When tetragonal BiInPt2Ti2 (No. 122) is calculated with PET-MAD-S 1.6+D3(BJ) (machine-learned potential), the formation energy per atom is -0.70 eV atom⁻¹.
When monoclinic AlKTe2 (No. 5) is calculated with r2SCAN meta-GGA, the formation energy per atom is -0.92 eV atom⁻¹.
When tetragonal CaCuGe2Mn (No. 119) is calculated with mBEEF (remark: doubtful: it includes the strain energy of another functional's geometry), the formation energy per atom is -0.43 eV atom⁻¹.
When orthorhombic platinum digermanide (No. 58) is calculated with DFT (PBEsol), the formation energy per atom is -0.38 eV atom⁻¹.
When orthorhombic CuS3Si (No. 51) is calculated with PBEsol+D3(BJ) (remark: doubtful: it includes the strain energy of another functional's geometry), the formation energy per atom is -0.42 eV atom⁻¹.
We ran DFT (PBEsol) on trigonal ordered Ga0.25Al0.75As0.25Sb0.75 (No. 156) and found that its formation energy per atom is -0.13 eV atom⁻¹.
We ran DFT-LDA on tetragonal ordered In0.5Al0.25Ga0.25Te (No. 121) (remark: doubtful: it includes the strain energy of another functional's geometry) and found that its formation energy per atom is -0.27 eV atom⁻¹.
We ran DFT-LDA on Ca4SeSF4 (Cmmm) (remark: doubtful: it includes the strain energy of another functional's geometry) and found that its formation energy per atom is -3.33 eV atom⁻¹.
We ran PET-OMat-S (machine-learned potential) on GaAlNSb (P-4m2) and found that its formation energy per atom is -0.13 eV atom⁻¹.
We ran DFT-LDA on tetragonal Ga3IrSr (No. 107) and found that its formation energy per atom is -0.53 eV atom⁻¹.
We ran SCAN on SrRuP (P4/nmm) (remark: doubtful: it includes the strain energy of another functional's geometry) and found that its formation energy per atom is -0.91 eV atom⁻¹.
When CaMgAu2Al (I-4m2) is calculated with BEEF-vdW, the formation energy per atom is -0.57 eV atom⁻¹.
We ran PET-MAD-S 1.6+D3(BJ) (machine-learned potential) on orthorhombic FrLiS (No. 63) and found that its formation energy per atom is -1.19 eV atom⁻¹.
We ran PET-MAD-S 1.6 (machine-learned potential) on Ru4RhPt (P-6m2) and found that its formation energy per atom is 0.01 eV atom⁻¹.
When hexagonal Ag3LaPt2 (No. 191) is calculated with OFR2, the formation energy per atom is -0.46 eV atom⁻¹.
We ran WC on Ti2InZn (P4/mmm) and found that its formation energy per atom is -0.19 eV atom⁻¹.